Simulation summary

clean In-adatom InN(000-1)-(2×2) surface, reaction H2O(g) → OH* + H* (dissociative adsorption; OH goes to the In adatom and H to the N rest atom) at an adatom and the nearest rest atom (bare In and bare N), surface supercell of 1.30 nm²
functional: r2SCAN+rVV10
new O-In bond length in the product: 2.00 Å
new H-N bond length in the product: 1.02 Å